Simulation summary

r2SCAN+rVV10 run on GST415 (Ge4SbTe5) [Immm, No. 71] finished: PDOS(EF) of germanium 4s orbitals per eV per atom of Ge = 0.014, PDOS(EF) of germanium 4p orbitals per eV per atom of Ge = 0.50, PDOS(EF) of antimony 5s orbitals per eV per atom of Sb = 0.011, PDOS(EF) of antimony 5p orbitals per eV per atom of Sb = 1.22, PDOS(EF) of tellurium 5s orbitals per eV per atom of Te = 0.046, PDOS(EF) of tellurium 5p orbitals per eV per atom of Te = 0.087
r2SCAN meta-GGA run on Sn2GaGe [I-42d, No. 122] finished: PDOS(EF) of gallium 4s orbitals per eV per atom of Ga = 0.014, PDOS(EF) of gallium 4p orbitals per eV per atom of Ga = 0.60, PDOS(EF) of tin 5s orbitals per eV per atom of Sn = 0.016, PDOS(EF) of tin 5p orbitals per eV per atom of Sn = 0.51, PDOS(EF) of germanium 4s orbitals per eV per atom of Ge = 0.015, PDOS(EF) of germanium 4p orbitals per eV per atom of Ge = 0.34
r2SCAN meta-GGA run on Pt4Rh3Mn2 [C2/m, No. 12] finished: PDOS(EF) of manganese 3d orbitals per eV per atom of Mn = 0.31, PDOS(EF) of rhodium 4d orbitals per eV per atom of Rh = 1.47, PDOS(EF) of platinum 5d orbitals per eV per atom of Pt = 0.75
r2SCAN meta-GGA run on CaYS2 [P63/mmc] finished: PDOS(EF) of calcium 3d orbitals per eV per atom of Ca = 0.35, PDOS(EF) of yttrium 4d orbitals per eV per atom of Y = 0.77, PDOS(EF) of sulfur 3p orbitals per eV per atom of S = 0.058